{"compound": "ScAu2Zn", "space_group": "Fm-3m", "system": "Ta substituting for Sc, 1 in 8", "method": "r²SCAN", "density of states within about 0.4 eV of the Fermi level [states/eV per atom]": 0.443}
{"compound": "tetragonal Au4Mn3", "space_group": "I4/mmm", "system": "Ti_Mn center (14-fold site), 1 in every 15 substituted", "method": "r²SCAN", "remark": "not the ground state", "substitution energy [eV]": -0.5}
{"compound": "cubic RuTlCs2F6 (1 1 0) surface", "space_group": "Fm-3m", "system": "9.8-Å-thick slab", "method": "r²SCAN", "mean distance to the nearest neighbour [Å]": 2.265, "distance between the film's outermost nuclei [Å]": 8.907, "shortest distance between two atoms [Å]": 1.957}
{"compound": "cubic CuIr7", "space_group": "Fm-3m", "system": "Li_Cu center, 1 in every 4 substituted", "method": "BLYP", "density of states within about 0.4 eV of the Fermi level [states/eV per atom]": 1.091}